Computed values

formula, system, theory, remark, result
2 H added to a Si vacancy near the interface of a-SiO2 deposited on a-InGaZnO4, 1.8 Å into the a-SiO2 from interface 1, HISS, one site in one model; a metastable level in HSE06; includes a wider rearrangement of the stack; the same calculation in HSE06 missed its lab check, transition level above valence band of amorphous InGaZnO4 (+2/+1) 2.04 eV; transition level above valence band of amorphous InGaZnO4 (+1/0) 2.01 eV
α-cristobalite SiO2(101) with 4.9 single silanols per nm², "band of the C-C stretch of CH3 bonded to C (one mode per cell) at the reacting site after the step O-MoCl4* + BEt3 → O-MoEtCl3* + BEt2Cl (earlier: MoCl5 binds at O-H and loses Cl as HCl), 1.6 nm² cell", DFT-PBEsol, the product may have lower forms, mean length of the stretching bonds 1.521 Å